First-principles data

compound, symmetry, theory, average TD-DFT excitation energy of the F-center absorption band [eV], lowest F-center absorption energy (TDDFT) [eV], energy splitting ΔE of the F center's optical absorption band in TDDFT [eV]
cubic BaF₂, Fm3̄m, "TDDFT on the F centre (PBE0, in an embedded cluster)", 2.24, 2.24, 0.00
NaLiO, P4/nmm, "TDDFT on the F centre (PBE0, in an embedded cluster)", 4.24, 3.99, 0.37
CaCs₂F₄, I4/mmm, "TDDFT on the F centre (PBE0, in an embedded cluster)", 2.75, 2.57, 0.55
antifluorite K2O, Fm-3m, "TDDFT on the F centre (PBE0, in an embedded cluster)", 2.61, 2.61, 0.00
Rb4MgBr6, R-3c, "TDDFT on the F centre (PBE0, in an embedded cluster)", 2.43, 2.07, 0.66
Rb4MgCl6, R-3c, "TDDFT on the F centre (PBE0, in an embedded cluster)", 2.57, 2.29, 0.59
MgS, Pnma, "TDDFT on the F centre (PBE0, in an embedded cluster)", 3.25, 2.92, 0.70
CaRb₂F₄, I4/mmm, "TDDFT on the F centre (PBE0, in an embedded cluster)", 3.00, 2.75, 0.75
cubic Li₂S, -, "TDDFT on the F centre (PBE0, in an embedded cluster)", 2.97, 2.97, 0.00
Al₆Be₄O₁₂S, I4̄3m, "TDDFT on the F centre (PBE0, in an embedded cluster)", 2.81, 2.81, 0.00